Simulation summary

- YPS4 (space group I41/acd), Hf on Y's site, site 8a at 0 0.25 0.38, in the growth that favours it most: r2SCAN with HSE06 band edges (remark: further charges may be stable) defect formation energy at the valence band maximum (q = +1) -0.44 eV, defect formation energy at the valence band maximum (q = -1) 4.35 eV
- Gd1.167Y1.833GaO6 (space group Cmc21), random alloy: DFT-HSE06 calculated energy gap 5.37 eV
- burpalite (Na2CaZrSi2O7F2), H at an interstitial site, under the most favorable growth conditions for the defect: r2SCAN with HSE06 band edges formation energy (EF = Eg/2) 0.83 eV
- β-Si3N4 (space group P63/m), P on Si's site next to a vacancy of Si: DFT-r2SCAN (remark: the host may rearrange around P_Si–v_Si(-1); the host may rearrange around P_Si–v_Si(-2); P_Si–v_Si can rearrange into a lower defect) trap level Et − Ev (-/2-) 1.82 eV
- Li2TaNbO6 (space group R3), Tm on Li's site, site 3a at 0 0 0: DFT-HSE06 (remark: further charges may be stable) zero-phonon line (ZPL) for hole capture at q = +1 4.41 eV, reorganization energy for hole capture by the q = +1 defect 0.92 eV, mean phonon energy of the q → q + 1 hole-capture transition with q = +1 93 meV, Huang–Rhys factor (lower bound) for hole capture in the +1 charge state 9.8, crossing-point barrier for nonradiative multiphonon hole capture by the center in charge state +1 3.33 eV, Eem (radiative h⁺ capture, initial charge +1) 3.49 eV
- InxGa1−xSe (x = 0.25) (space group P-6m2, no. 187), randomly substituted solid solution: DFT-HSE06 calculated energy gap 1.62 eV
- monoclinic Y7ScO12 (space group C2/c, no. 15), (001) surface plane, outermost layer YO2, subsurface YScO2, from the bulk band edges: DFT-HSE06 electron affinity 0.54 eV
- BaMgO2 (space group P4/nmm), N on O's site, site 2c at 0.25 0.25 0.66: r2SCAN with HSE06 band edges zero-phonon line (ZPL) for hole capture at q = -1 2.52 eV, reorganization energy for hole capture by the q = -1 defect 0.76 eV, mean phonon energy of the q → q + 1 hole-capture transition with q = -1 42 meV, Huang–Rhys factor (lower bound) for hole capture in the -1 charge state 18.0, crossing-point barrier for nonradiative multiphonon hole capture by the center in charge state -1 1.01 eV, Eem (radiative h⁺ capture, initial charge -1) 1.76 eV